Simulation summary

1. Cd2AlAsN4 in #31: DFT-LDA cell volume per atom 13 A^3/atom
2. KInSe (potassium indium selenide) in #63: OFR2 cell volume per atom 28 A^3/atom
3. LiTaF6 (lithium tantalum fluoride) in #225: HSE06 hybrid DFT cell volume per atom 15 A^3/atom
4. intermetallic LaCu2Au in #123: r2SCAN meta-GGA cell volume per atom 20 A^3/atom
5. YPtGe3 (yttrium platinum germanide) in #107: r2SCAN meta-GGA cell volume per atom 19 A^3/atom
6. BiAsSe2Te in P21/m, at 3 GPa: r2SCAN+D3(BJ) cell volume per atom 26 A^3/atom
7. Ni2AuGa in P4/mmm: r2SCAN-L cell volume per atom 13 A^3/atom
8. InSbTe3 in P21/m: r2SCAN meta-GGA cell volume per atom 35 A^3/atom
9. CsBrCl2 in #194: PET-MAD-S 1.6 (machine-learned potential) (remark: doubtful: it relaxed to a cell whose proportions differ from the given one's by over 8%) cell volume per atom 50 A^3/atom
10. Sn2Si (tin silicide) in #156: WC cell volume per atom 29 A^3/atom
11. Ge5Si2C in #156: mBEEF cell volume per atom 19 A^3/atom
12. YNaSTe in #65: HSE06 hybrid DFT cell volume per atom 26 A^3/atom